rVV10 predicts that InAl4AsSb4 in R3m (remark: doubtful: it includes the strain energy of another functional's geometry) has a ΔHf of -0.2 eV atom⁻¹.

PBE0@PBE gives In2SeS in P-6m2 a calculated band-gap energy of 1.9 eV.

LAK predicts that BiTaS4 in P-6m2 (remark: doubtful: it includes the strain energy of another functional's geometry) has a ΔHf of -0.4 eV atom⁻¹.

DFT (r2SCAN) gives YRh2Si2 in I4/mmm (remark: without LO-TO splitting) a maximum zone-center phonon frequency (no LO-TO splitting) of 443 cm-1.